DFT results

| Crystal | System | Theory | Result |
|---|---|---|---|
| aqueous [Ge(C2H3O2)(OH)3(H2O)] complex | trigonal bipyramidal, singlet, ligand bound by 1 carboxyl O; ligand, in any protonation state: acetate | ωB97M-V/SMD//B3LYP-D4 with no outer waters | IAO net charge q(Ge) 1.74 e; intrinsic atomic orbital charge on the acetate ligand -0.54 e; IAO group charge averaged over the hydroxide ligands -0.47 e; IAO charge on the water ligand 0.22 e; max q_IAO(H) 0.447 e |
| aqueous [Ge(C6H4O2)2(H2O)2] complex | octahedral, singlet, ligand bound by 4 phenolic O; ligand, in any protonation state: catecholate | ωB97M-V/SMD//B3LYP-D4 with no outer waters | IAO net charge q(Ge) 1.69 e; mean intrinsic atomic orbital charge per catecholate ligand -1.08 e; average IAO charge per water ligand 0.24 e; max q_IAO(H) 0.451 e |